Simulation summary

## trigonal NiCo2Fe3 (space group P-3m1, #164)
optB86b-vdW results
DOS within ~0.2 eV of EF: 1.229 states/eV per atom
spin polarization near EF: -77.43 %
maximum spin magnetic moment on a single atom: 2.653 Bohr magnetons

## Rb2WCl6 (space group Fm-3m), at 0.5 GPa
r²SCAN results
DOS within ~0.2 eV of EF: 1.203 states/eV per atom

## orthorhombic Hf4CN3 (space group Cmmm, #65), +1% equibiaxial strain in (001)
rev-vdW-DF2 results
DOS within ~0.2 eV of EF: 0.271 states/eV per atom

## tetragonal Zn4PbSe5 (space group I4/mmm, #139)
vdW-DF2 results
remark: doubtful
DOS within ~0.2 eV of EF: 0.200 states/eV per atom

## hexagonal Ag2Co3Lu (space group P6/mmm, #191)
GGA-PBE results
DOS within ~0.2 eV of EF: 0.829 states/eV per atom
spin polarization near EF: -52.88 %
maximum spin magnetic moment on a single atom: 1.542 Bohr magnetons

## monoclinic Ir5Ru (space group C2/m, #12), ε = -3.6% along [001], all other strain components zero
LDA results
DOS within ~0.2 eV of EF: 0.781 states/eV per atom
total energy per atom referenced to zero strain: 47.71 meV per atom
σ (uniaxial, tension positive): -32.35 GPa

## orthorhombic TaRuO4 (space group Cmmm, #65)
LAK results
DOS within ~0.2 eV of EF: 0.501 states/eV per atom

## monoclinic PdTeSe (space group C2/m, #12), uniaxial strain ∥ [010]: +1.5%
r²SCAN results
DOS within ~0.2 eV of EF: 0.432 states/eV per atom

## rhombohedral Cr2GaCuSe6 (space group R3, #146)
GGA-PBE results
DOS within ~0.2 eV of EF: 0.339 states/eV per atom
spin polarization near EF: 55.01 %
maximum spin magnetic moment on a single atom: 2.553 Bohr magnetons

## hexagonal BiCu (space group P6_3/mmc, #194), uniaxial strain ∥ [1-100]: +3.6%
GGA-PBEsol results
DOS within ~0.2 eV of EF: 0.412 states/eV per atom
mean Fermi velocity ⟨vF⟩: 8.523 10⁵ m/s
total energy per atom referenced to zero strain: 5.820 meV per atom
σ (uniaxial, tension positive): 2.677 GPa

## InLiO (space group P4/mmm), +1% biaxial strain in the (001) plane
r²SCAN results
DOS within ~0.2 eV of EF: 0.130 states/eV per atom
total energy per atom referenced to zero strain: 1.348 meV per atom
direction-averaged in-plane stress σip (positive for tension): 1.553 GPa

## tetragonal Si5C3Ge2 (space group I-4m2, #119), external pressure of 6 GPa
WC results
remark: doubtful: the k-mesh, or the interpolation on it, may be too coarse
DOS within ~0.2 eV of EF: 0.165 states/eV per atom